DFT results

crystal & system & theory & remark & expansion (+) or contraction (−) of the 7–8 cation layer spacing relative to bulk (numbering starts at the face with the higher vacuum level) [%] \\
\hline
slab model of the monoclinic Hf0.5Zr0.5O2 (110) surface (P21/c, free-standing, 8 cation layers) & hafnium and zirconium occupying alternate planes, 3 HCl added to each face of the 38 Å² cell & r2SCAN+rVV10 & not checked against measurements; sensitive to the arrangement of H & 6.4 \\